First-principles data

Within r²SCAN+rVV10//rev-vdW-DF2, the reaction CCHC* → CHC* + C* on Ru(0001) precovered with 3.9 CN per nm² (1.02 nm² of surface per periodic cell) (remark: the same calculation in rev-vdW-DF2 missed its lab check on clean surfaces' barriers) is found to have a reverse activation barrier from the separately adsorbed products of 1.01 eV and an energy of the transition state less that on the clean surface, both relative to the gas of 0.83 eV.